hydroxylated α-cristobalite SiO2(101) (4.9 OH/nm², single silanols), etch step (*NH)Si(CH3)3 + H2O(g) → *NH2 + Si(CH3)3(OH)(g) (H2O breaking the last Si-N back bond), 1.63 nm² cell / HSE06-D3(BJ)//r²SCAN+rVV10 with a ωB97M-V cluster correction (remark: r2SCAN+rVV10 missed its lab check on barriers; a lower path may exist) / E_a (from the adsorbed state): 1.22 eV / saddle-point energy relative to the separated-reactant asymptote: 0.56 eV / E_a,rev (from adsorbed products): 1.11 eV
H/Si(100)-(2×1) with H-Si-Si-H dimers, etch step (*Si)2(*SiH)Si• + SF4(g) → (*Si)2(*SiH)SiF + SF3(g) (the dangling bond taking F from SF4), 1.18 nm² cell / RPBE//r²SCAN+rVV10 (remark: r2SCAN+rVV10 missed its lab check on barriers; semilocal DFT tends to lower or remove radicals' barriers) / E_a (from the adsorbed state): 0.44 eV / saddle-point energy relative to the separated-reactant asymptote: 0.45 eV / E_a,rev (from adsorbed products): 1.53 eV
C(100)-(2×1):H diamond with one H per dimer C, etch step (*C)2(*CH)CH + HCl(g) → (*C)2(*CH)CCl + H2(g) (HCl replacing H), 1.01 nm² cell / RPBE//r²SCAN+rVV10 (remark: r2SCAN+rVV10 missed its lab check on barriers) / E_a (from the adsorbed state): 3.15 eV / saddle-point energy relative to the separated-reactant asymptote: 3.22 eV / E_a,rev (from adsorbed products): 2.26 eV / max(E_later − E_earlier) over all pairs of states on the reaction pathway, desorption included: 3.22 eV
NH2/NH-terminated β-Si3N4(0001) (6.0 NH2/nm², 6.0 NH/nm²), etch step (*N)SiF3 + H(g) → *N• + SiHF3(g) (H• breaking the last Si-N back bond, from the Si side; once the site has reacted with 2 HF), 1.50 nm² cell / HSE06-D3(BJ)//r²SCAN+rVV10 (remark: this method missed its lab check on barriers; a lower path may exist; any barrier to the etchant's arrival is left out; semilocal DFT tends to lower or remove radicals' barriers; the saddle covers only a later part of the step) / E_a (from the adsorbed state): 0.92 eV / saddle-point energy relative to the separated-reactant asymptote: 0.91 eV / max(E_later − E_earlier) over all pairs of states on the reaction pathway, desorption included: 0.92 eV
(2×1)-reconstructed Ge(100) surface with one OH/H pair on every dimer and all OH on the same side of the row, etch step (*Ge)2(*GeH)Ge(OH) + H2O(g) + H2O(g) → (*Ge)(*GeH)Ge(OH)2 + *GeH + H2O(g) (H2O breaking the Ge-Ge back bond, with a second H2O as the proton's relay), at the Ge that starts bonded to O at 1.80, Ge at 2.44, Ge at 2.45 and Ge at 2.52 Å, whose 2.45 Å bond breaks, 1.28 nm² cell / r²SCAN+rVV10 (remark: this method missed its lab check on barriers) / E_a (from the adsorbed state): 1.92 eV / saddle-point energy relative to the separated-reactant asymptote: 0.47 eV / E_a,rev (from adsorbed products): 0.85 eV
hydroxylated monoclinic HfO2(001), with 7.6 bridging OH per nm², reaction O-AlEt2* + H2O → O-AlEt(OH)* + C2H6 (co-reactant's ligand exchange; following O-H* + AlEt3 → O-AlEt2* + C2H6; the grafted Al is bonded to two O of the surface), 1.06 nm² cell / rev-vdW-DF2//r²SCAN+rVV10 (remark: r2SCAN+rVV10 missed its lab check on barriers; the barrier may be largely the molecule's release from another site) / activation energy E_a measured from the adsorbed state: 0.68 eV / saddle-point energy relative to the reactant asymptote: -0.22 eV / activation barrier for the reverse reaction, starting from the adsorbed products: 2.29 eV
In2O3(111) (bixbyite, Ia-3, fluorinated surface, 3.4 F/nm²), ligand transfer F* + SiHCl(CH3)2 → H* + SiFCl(CH3)2, which hands H to a top In atom (originally bonded to 3 O and 3 F), 1.78 nm² cell / HSE06-D3(BJ)//r²SCAN+rVV10 (remark: r2SCAN+rVV10 missed its lab check on barriers; the reagent may bind far more strongly at the surface's O) / E_a from the adsorbed state: 0.89 eV / largest cumulative energy rise from any state to a later one on the reaction and desorption pathway: 0.89 eV
AlN(10-10), with one NH2 on each top Al and one H on each top N, reaction N-AlH2(NEtMe2)* + NH3 → N-AlH(NH2)(NEtMe2)* + H2 (co-reactant's ligand exchange; following N-H* + AlH3(NEtMe2) → N-AlH2(NEtMe2)* + H2; the grafted Al is bonded to one N and two NH2 of the surface), 0.93 nm² cell / r²SCAN+rVV10 (remark: this method missed its lab check on barriers; a ligand had already left the adsorbed group, unlike in the equation; the reference surface relaxed to a lower form; the starting fragment isn't quite the equation's) / activation energy E_a measured from the adsorbed state: 0.67 eV / saddle-point energy relative to the reactant asymptote: 0.25 eV / activation barrier for the reverse reaction, starting from the adsorbed products: 1.04 eV / overall barrier E_b (biggest climb from any state to a downstream state, up to and including desorption): 0.67 eV
clean GaN(11-20) slab, reaction B(C2H5)3(g) → B(C2H5)2* + C2H5* (dissociative adsorption; B(C2H5)2 goes to the N atom and C2H5 to the Ga atom) at two bonded surface atoms (bare Ga and bare N), 1.14 nm² cell / rev-vdW-DF2//r²SCAN+rVV10 (remark: r2SCAN+rVV10 missed its lab check on barriers) / activation energy E_a measured from the adsorbed state: 0.49 eV / saddle-point energy relative to the reactant asymptote: -1.08 eV / reverse barrier: 1.08 eV / overall barrier E_b (biggest climb from any state to a downstream state in the energy diagram): 0.49 eV